DFT results

rutile TiO2 (space group P42/mnm), interstitial H, charge 0, spin 1/2, about C1 symmetry, nucleus: Ti with 6 O at 1.97 to 2.12 Å, with the most spin by DD-PBE0 on HSE06 geometries (remark: hardly checked against measurements for such a metal; much of the isotropic part may be the PAW potential's error; the orbital term is left out, and may be large) -> isotropic ⁴⁷Ti hyperfine coupling a 25.1 MHz